DFT results

In1 Ru2 Y3 [P4/mmm, tetragonal] / DFT (PBEsol) / ρ(300 K) 12.0 μΩ·cm
ordered Al1.5Ga0.5S2Te [Cm, monoclinic] / revTPSS (remark: doubtful: it includes the strain energy of another functional's geometry) / formation enthalpy -0.71 eV per atom
ordered Ga0.25Sc0.25In0.5N [Cmmm, orthorhombic] / RPA@r2SCAN / formation enthalpy -0.43 eV per atom
Au1 H2 Na1 [R-3m, rhombohedral] / PBEsol+D3 / calculated band gap 1.47 eV
ordered InAs0.8Sb0.2 [I-4, tetragonal] / PET-OMat-S (machine-learned potential) / lowest zone-center optical phonon frequency (negative if imaginary) 53.56 cm⁻¹
Hf2C [R-3m] / DFT (r2SCAN) / electronic density of states near the Fermi level (within about 0.2 eV) 0.582 states/eV per atom / Fermi-surface average of v_F 3.929 10⁵ m/s / polycrystalline shear modulus in the Voigt-Reuss-Hill approximation 55.51 GPa / VRH Young's modulus 147.2 GPa / single-crystal elastic constant C11 300.5 GPa / single-crystal elastic constant C12 72.48 GPa
Ga2 Ge1 Se1 [I-42d, tetragonal] / PET-MAD-S 1.6 (machine-learned potential) / mean atomic volume 23.7 A^3/atom
In2 Rh1 [I4/mcm, tetragonal] / DFT (LDA) / mean atomic volume 19.0 A^3/atom